Within DD-r2SCANH, Na3Ba3Sb2Bi (space group P-62m) (+3.6% shear strain between [11-20] and [0001]) is found to have a calculated E_gap of 1.49 eV.
Within r2SCAN meta-GGA, Co2Ta (space group Fd-3m, No. 227) is found to have an electronic density of states near the Fermi level (within about 0.2 eV) of 0.794 states/eV per atom, a spin polarization P close to the Fermi level of 19.57 % and a maximum atom-resolved spin moment of 1.394 μB.
Within r2SCAN meta-GGA, Ga4NAs2Sb (space group R3m, No. 160) is found to have an electronic density of states near the Fermi level (within about 0.2 eV) of 0.094 states/eV per atom.
Within r2SCAN meta-GGA, InPd4Mn2As (space group R-3m, No. 166) is found to have a net magnetic moment μ of 1.13 μB/atom.
Within vdW-DF3-opt1, V5S2 (space group I4/mmm) is found to have a volume of 13.7 Å³/atom.
Within PBEsol+U, Ti2LaNaO6 (space group R3, No. 146) is found to have a harmonic mean of the directional hole effective masses of 2.467 m_e.
C16H22O8 (space group P-1, No. 2) (P = 1 GPa) was studied in HSE06+D3(BJ) (remark: without LO-TO splitting), where its maximum zone-center phonon frequency (no LO-TO splitting) equals 3199 cm-1.
Ga2PAs (space group Cm, No. 8) (+3% biaxial strain parallel to (010)) was studied in r2SCAN meta-GGA, where its volume equals 22.5 Å³/atom.
Within DFT-LDA, Sn3CuAgAu7 (space group Imm2, No. 44) (+2.4% [010] uniaxial strain) is found to have a calculated E_gap of 0.00 eV.
ZnNiY2 (space group P2_1/m, No. 11) (uniaxial strain ∥ [001]: +1.6%, transverse dimensions constant) was studied in r2SCAN meta-GGA, where its average nearest-neighbor distance equals 2.759 Å, its shortest center-to-vertex distance in the Y coordination polyhedron equals 2.780 Å and its maximum distance from Y to its first-shell neighbors equals 3.167 Å.
HgPbBaO2Br2 (space group Cm, No. 8) was studied in vdW-DF-C09, where its formation energy equals -1.72 eV atom⁻¹.
Within MACE-MPA-0 (machine-learned potential), Ni3Ba (space group R-3m, No. 166) is found to have a formation energy of 0.00 eV atom⁻¹.
Zr2V2Se7Te (space group Pm, No. 6) was studied in r2SCAN+D3(BJ), where its net magnetic moment μ equals 0.20 μB/atom.
CuK4RbSb2 (space group R-3m, No. 166) was studied in PET-MAD-S 1.6 (machine-learned potential), where its modulus of rigidity (Hill average) equals 8.84 GPa, its Hill Young's modulus EH equals 22.91 GPa, its elastic stiffness constant C11 equals 34.73 GPa, its elastic stiffness constant C12 equals 12.46 GPa, its elastic stiffness constant C13 equals 5.92 GPa and its elastic stiffness constant C33 equals 51.13 GPa.
Within r2SCAN meta-GGA, YLaO3 (space group R-3, No. 148) (biaxially strained by +1.5% in the (11-20) plane, cell otherwise fixed) is found to have a calculated smallest direct gap of 4.838 eV.
HfTi3CN3 (space group P4/mmm, No. 123) was studied in HSE06 hybrid DFT, where its incompressibility equals 290 GPa.
Within r2SCAN+D3(BJ), C4I2F6Te (space group C2/c, No. 15) is found to have a volume of 21.0 Å³/atom.
Cd3SbBr3 (space group Pm-3m, No. 221) was studied in N12, where its volume equals 28.2 Å³/atom.
Within r2SCAN meta-GGA, TiCdBaSe4 (space group P2_1/m, No. 11) (+2% biaxial strain parallel to (100)) is found to have a harmonic mean of the directional hole effective masses of 1.170 m_e, a strain energy of 2.351 meV/atom and an average in-plane stress (tensile positive) of 0.666 GPa.
TaRhCoPt (space group Pmmm) (+0.5% uniaxial strain along [001]) was studied in SevenNet-0 (machine-learned potential), where its volume equals 14.4 Å³/atom.
BeHg4Se2Te3 (space group R3m, No. 160) was studied in GAM, where its formation energy equals 0.08 eV atom⁻¹.
Within DFT-LDA, Pt2PbSi2 (space group P63/mmc) is found to have a formation energy of -0.47 eV atom⁻¹.
Mg5PbSe4Te2 (space group P3m1, No. 156) was studied in DFT-LDA (remark: doubtful: it includes the strain energy of another functional's geometry), where its formation energy equals -0.94 eV atom⁻¹.
Within HISS, Co5Cu (space group Cmmm, No. 65) is found to have an electronic density of states near the Fermi level (within about 0.2 eV) of 0.264 states/eV per atom, a spin polarization P close to the Fermi level of -27.06 % and a maximum atom-resolved spin moment of 2.308 μB.
Ga3AuZr2 (space group R-3m, No. 166) was studied in r2SCAN meta-GGA, where its volume equals 17.4 Å³/atom.
CoCuNaTeSe (space group P3m1, No. 156) was studied in DFT (PBEsol), where its volumetric mass density equals 5.759 g/cm³, its average nearest-neighbor distance equals 2.561 Å, its cell parameter a equals 3.926 Å, its unit-cell edge length c equals 22.81 Å and its average distance from the Co site to the atoms in its nearest-neighbour shell equals 2.547 Å.
Ni5In (space group Cmmm) (spins alternating (100) planes) was studied in DFT (PBEsol), where its ΔE relative to the ferromagnetic (FM) start equals 4.66 meV per Ni atom.
Within PET-OMat-S (machine-learned potential), GaZr4SiC2 (space group P-6m2, No. 187) (+1.2% biaxial strain parallel to (10-10)) is found to have a volume of 16.9 Å³/atom.
C14H18Ag2Cl4N2 (space group C2/m, No. 12) (-3% biaxial strain parallel to (001)) was studied in HSE06+D3, where its maximum distance from N to its first-shell neighbors equals 1.346 Å and its lattice strain perpendicular to the (001) planes equals 1.694 %.
SnCa2Ba4GeTe8 (space group C2/m, No. 12) ([001]–[010] shear strain: +1.5%) was studied in DFT (PBEsol), where its strain energy equals 1.038 meV/atom and its shear stress equals 0.622 GPa.
Within HSE06 hybrid DFT, Sr2MoO5 (space group C2) (on the lattice of Ca2MoO5) is found to have a calculated E_gap of 4.45 eV.
Within HSE06 hybrid DFT, VZnInF6 (space group P312, No. 149) ((0001)-layered antiferromagnetic order) is found to have a net magnetic moment μ of 0.00 μB/atom.